Simulation summary

compound  symmetry  system  functional  result
wurtzite AlN  P63mc  Sc on Al's site next to interstitial N, charge -1, Cs symmetry, atom: the defect's N, with 1 N, 2 Al and 1 Sc as neighbours  r²SCAN  Einstein wavenumber ν̃_E in the stiffest direction with the remaining atoms held fixed 927 cm⁻¹; middle principal Einstein frequency of the atom with the rest of the lattice held fixed 564 cm⁻¹; Einstein-oscillator wavenumber ν̃_E for one atom vibrating along its axis of smallest force constant in an otherwise rigid lattice 508 cm⁻¹
4H-SiC  P63mc  Si on C's site next to Si on C's site, 4H polytype, charge +1, Cs symmetry, atom: the defect's Si, with 4 Si as neighbours  r²SCAN  Einstein wavenumber ν̃_E in the stiffest direction with the remaining atoms held fixed 523 cm⁻¹; middle principal Einstein frequency of the atom with the rest of the lattice held fixed 512 cm⁻¹; Einstein-oscillator wavenumber ν̃_E for one atom vibrating along its axis of smallest force constant in an otherwise rigid lattice 397 cm⁻¹
baddeleyite (zirconium dioxide)  -  silicon-vacancy pair (Si_Zr–Va_O), charge 0, at a 3-fold site of O, C1 symmetry, atom: the defect's Si, with 3 O as neighbours  PBEsol at r2SCAN's lattice  Einstein wavenumber ν̃_E in the stiffest direction with the remaining atoms held fixed 458 cm⁻¹